DFT results

crystal	symmetry	case	functional	remark	result
ordered Mg$_{0.2}$Cd$_{0.8}$Se	-	(010)-oriented film, slab thickness ca. 9 Å, Miller indices {110} referred to the underlying cubic lattice	PBEsol+D3	-	computed smallest direct gap 1.636 eV
monoclinic La$_{4}$Pd$_{2}$Sn$_{5}$ intermetallic	C2/m	calcium dopant on a lanthanum site (CaLa) (15-fold site), substituted fraction x = 1/12	r2SCAN meta-GGA	-	substitution energy 0.67 eV
tetragonal Ga2 Hg1 Po4	I-42m	aluminum dopant on a gallium site (AlGa), substituted fraction x = 1/10	r2SCAN+D3(BJ)+SOC	doubtful: it includes the strain energy of another functional's geometry	substitution energy -0.05 eV
Heusler MnFe2Al	Fm-3m	Pb substituting for Al, 1 in 8	DFT (PBEsol)	not the ground state	lattice constant a 5.652 Å; mean distance from the doped site to its 8 nearest neighbours 2.542 Å; change in volume per atom 2.819 %
orthorhombic titanium niobium germanide (TiNb$_{2}$Ge$_{6}$)	C222	neutral germanium vacancy (VGe) (next to 5 Ge, 4 Nb and 1 Ti), 36-atom supercell	HSE06 hybrid DFT	-	density of states within about 0.4 eV of the Fermi level 0.303 states/eV per atom
tetragonal strontium ruthenium antimonide (SrRuSb$_{2}$)	P4/nmm	(100) slab, slab thickness = 4.4 Å	r2SCAN+D3(BJ)-ATM	-	electron affinity 3.99 eV
cubic VMnFeAl intermetallic	F-43m	-	DFT (PBEsol)	-	elastic Debye temperature 631.6 K
Sc2PtPdGa4	Amm2	(010) surface, 6.3 Å film	DFT (PBEsol)	-	surface energy 1.68 J/m²
Sr2Pt3AuSi4	P-4m2	neutral Si vacancy (site 2 of 3), 40-atom cell	r2SCAN+SOC	-	density of states within about 0.4 eV of the Fermi level 0.435 states/eV per atom
cubic HfIrCoGa intermetallic	F-43m	-	DFT (PBEsol)	-	volume 14.5 Å³ per atom
orthorhombic TaW$_{2}$Al intermetallic	Immm	-	HSE06 hybrid DFT	doubtful: it relaxed to a cell whose proportions differ from the given one's by over 8%	density of states within about 0.4 eV of the Fermi level 0.470 states/eV per atom
trigonal YRhZn intermetallic	P31m	-	HSE06 hybrid DFT	-	density of states within about 0.4 eV of the Fermi level 0.419 states/eV per atom
triclinic ordered Al$_{1.5}$Ga$_{0.5}$Te$_{5}$	P1	-	DFT-LDA	doubtful: it includes the strain energy of another functional's geometry	energy of mixing from Al2Te5 and Ga2Te5 in the C2/m structure 1.166 meV/atom
hexagonal Cu$_{3}$In intermetallic	P6$_{3}$/mmc	-	DFT (PBEsol)	-	formation energy -0.01 eV per atom
tetragonal C1 Sb2 Ti4	I4/mmm	-	PET-OMAD-S (machine-learned potential)	without LO-TO splitting	highest zone-center phonon 708 cm⁻¹
InSb5Te9	P1	neutral Te vacancy (site 3 of 9), 30-atom cell, from the pure elements	rVV10	-	formation energy 1.52 eV